DFT results

Task: estimate the r2SCAN+rVV10 result for initially bare m-ZrO2(-111) after substitution of 0.8 O/nm² by 2 F per O removed (1.33 nm² cell).
Answer: number of cleaved back bonds in the supercell 0.0

Q: What does r2SCAN+rVV10 give for Si(111), with one H on each top Si atom, after adsorbing 2.6 HCl per nm² (1.15 nm² cell) (remark: a rebuilt layer, which a real surface needn't reach)?
A: The number of cleaved back bonds in the supercell is 4.

Task: estimate the r2SCAN+rVV10 result for initially bare rutile TiO2(110), after adsorbing 1.7 HCl per nm² (1.15 nm² cell) (remark: sensitive to the slab's thickness).
Answer: number of cleaved back bonds in the supercell 0.0

Q: What does r2SCAN+rVV10 give for restructured clean β-Ga2O3(010) after O-to-Cl exchange of 2.9 O nm⁻² at 2 Cl per O removed (1.37 nm² cell) (remark: a rebuilt layer, which a real surface needn't reach)?
A: The number of cleaved back bonds in the supercell is 3.

Task: estimate the r2SCAN+rVV10 result for initially bare amorphous Al2O3, after replacing 2.7 O per nm² by 2 F each (1.11 nm² cell) (remark: a rebuilt layer, which a real surface needn't reach; one patch of a glass that a learned potential made; the slab may be too thin).
Answer: number of cleaved back bonds in the supercell 4

Q: What does r2SCAN+rVV10 give for Cl-adsorbed Mo(100) (θ = 10.1 Cl/nm², initially adsorbate-free surface) (0.79 nm² cell) (remark: r2SCAN+rVV10's magnetism here may be an artefact)?
A: The number of cleaved back bonds in the supercell is 0.0.

Task: estimate the r2SCAN+rVV10 result for aminated monoclinic HfO2(001), with 3.8 bridging NH2 and 3.8 bridging OH per nm², after replacing 2.8 NH2 per nm² by Cl (1.05 nm² cell) (remark: a rebuilt layer, which a real surface needn't reach; the starting surface has a lower form).
Answer: number of cleaved back bonds in the supercell 3

Task: estimate the r2SCAN+rVV10 result for H-covered Ge(100) at 12.5 H atoms/nm², starting from the clean p(2×2) buckled-dimer surface (1.28 nm² cell) (remark: a rebuilt layer, which a real surface needn't reach).
Answer: number of cleaved back bonds in the supercell 4

Q: What does r2SCAN+rVV10 give for H-adsorbed Cu(110) (θ = 22.3 H/nm², initially adsorbate-free surface) (0.72 nm² cell)?
A: The number of cleaved back bonds in the supercell is 0.0.

Task: estimate the r2SCAN+rVV10 result for the initially clean β-Si3N4(10-10) surface after adsorption of 0.8 HCl molecules per nm² (1.32 nm² cell) (remark: a rebuilt layer, which a real surface needn't reach).
Answer: number of cleaved back bonds in the supercell 1

Task: estimate the r2SCAN+rVV10 result for N-adsorbed Ir(111) (θ = 7.9 N/nm², initially adsorbate-free surface) (0.76 nm² cell).
Answer: number of cleaved back bonds in the supercell 0.0

Q: What does r2SCAN+rVV10 give for initially bare TiN(111), ending in Ti, after replacing 1.1 N per nm² by 3 Cl each (0.93 nm² cell) (remark: its electronic state is in doubt)?
A: The number of cleaved back bonds in the supercell is 0.0.

Q: What does r2SCAN+rVV10 give for Si0.5Ge0.5(100), with OH on each dimer's Si and H on its Ge, on alternate sides of the row, after replacing 3.3 OH per nm² by F (1.23 nm² cell) (remark: one random arrangement of the alloy)?
A: The number of cleaved back bonds in the supercell is 0.0.

Q: What does r2SCAN+rVV10 give for N-adsorbed Al(111) (θ = 3.6 N/nm², initially adsorbate-free surface) (0.83 nm² cell) (remark: a rebuilt layer, which a real surface needn't reach)?
A: The number of cleaved back bonds in the supercell is 3.

Task: estimate the r2SCAN+rVV10 result for InGaZnO4 (amorphous, initially bare) after 2-for-1 substitution of F for O at 7.7 O sites per square nanometer (1.16 nm² cell) (remark: a rebuilt layer, which a real surface needn't reach; one patch of a glass that a learned potential made).
Answer: number of cleaved back bonds in the supercell 1

Task: estimate the r2SCAN+rVV10 result for initially pristine wurtzite ZnO(10-10) with HF adsorbed at 8.9 nm⁻² (1.34 nm² cell) (remark: a rebuilt layer, which a real surface needn't reach).
Answer: number of cleaved back bonds in the supercell 20

Task: estimate the r2SCAN+rVV10 result for initially clean GaN(10-10) after adsorption of 12.2 F atoms per nm² (0.99 nm² cell) (remark: a rebuilt layer, which a real surface needn't reach).
Answer: number of cleaved back bonds in the supercell 18

Task: estimate the r2SCAN+rVV10 result for initially clean bixbyite In2O3(111) after adsorption of 3.4 HCl/nm² (1.78 nm² cell).
Answer: number of cleaved back bonds in the supercell 0.0

Task: estimate the r2SCAN+rVV10 result for the fluorinated rutile SnO2(110) surface (4.7 terminal and 4.7 bridging F per nm²) after adsorption of 0.8 HF per nm² (1.29 nm² cell) (remark: sensitive to the slab's thickness).
Answer: number of cleaved back bonds in the supercell 0.0

Task: estimate the r2SCAN+rVV10 result for initially clean NiAl(110) after adsorption of 1.1 Br atoms per nm² (0.92 nm² cell).
Answer: number of cleaved back bonds in the supercell 0.0

Q: What does r2SCAN+rVV10 give for Cl-adsorbed Pt(110) (θ = 9.2 Cl/nm², initially adsorbate-free surface) (0.87 nm² cell) (remark: its electronic state is in doubt; r2SCAN+rVV10's magnetism here may be an artefact)?
A: The number of cleaved back bonds in the supercell is 0.0.

Task: estimate the r2SCAN+rVV10 result for AlN(10-10), with one OH on each top Al and one H on each top N, after replacing 4.3 OH per nm² by F (0.93 nm² cell) (remark: the starting surface has a lower form).
Answer: number of cleaved back bonds in the supercell 0.0

Task: estimate the r2SCAN+rVV10 result for initially bare Ag(100), after adsorbing 9.0 Br per nm² (1.33 nm² cell) (remark: a rebuilt layer, which a real surface needn't reach).
Answer: number of cleaved back bonds in the supercell 20

Q: What does r2SCAN+rVV10 give for the surface formed by adsorbing 7.1 F per nm² on clean NiSi(010) (Miller indices in the Pnma cell whose shortest axis is b) (1.13 nm² cell) (remark: a rebuilt layer, which a real surface needn't reach; the starting surface has a lower form)?
A: The number of cleaved back bonds in the supercell is 4.

Task: estimate the r2SCAN+rVV10 result for hydroxylated bixbyite Y2O3(111), with 3.1 bridging OH per nm², after replacing 2.1 OH per nm² by Cl (1.94 nm² cell).
Answer: number of cleaved back bonds in the supercell 0.0

Task: estimate the r2SCAN+rVV10 result for 4H-SiC(0001), with one H on each top Si atom, after adsorbing 3.1 HF per nm² (0.98 nm² cell) (remark: a rebuilt layer, which a real surface needn't reach; on the hexagonally stacked one of this polytype's two terraces).
Answer: number of cleaved back bonds in the supercell 5

Q: What does r2SCAN+rVV10 give for N-adsorbed Ni(100) (θ = 16.7 N/nm², initially adsorbate-free surface) (0.96 nm² cell) (remark: a rebuilt layer, which a real surface needn't reach; its electronic state is in doubt)?
A: The number of cleaved back bonds in the supercell is 48.